Calculated properties

According to r²SCAN, orthorhombic Hf3Zr2In3 (space group Immm, No. 71) has a formation energy per atom of -0.26 eV per atom.
At the GGA-PBEsol level, tetragonal MnNi5Al (space group P4/mmm, No. 123) (remark: not the ground state) shows a formation energy per atom of -0.05 eV per atom.
According to HSE, tetragonal Hf4MoWPb2 (space group P4/mmm, No. 123) (remark: doubtful: it includes the strain energy of another functional's geometry) has a formation energy per atom of -0.09 eV per atom.
According to r2SCAN+D3(BJ)-ATM, orthorhombic Sc4SbS3 (space group Pmm2, No. 25) has a formation energy per atom of -1.85 eV per atom.